[r2SCAN+rVV10] clean W(110) surface, reaction MoCl5 → MoCl4* + Cl* at a full inhibitor layer of butanethiol (bound by BuSH → C4H9* + S* + ½ H2; 2.7 per nm²), less one molecule per cell,, 1.48 nm² cell (remark: an unconfirmed saddle): Bader charge on the reacting Mo atom in the transition state = 1.09 e, Bader charge on the reacting Cl atom in the transition state = -0.62 e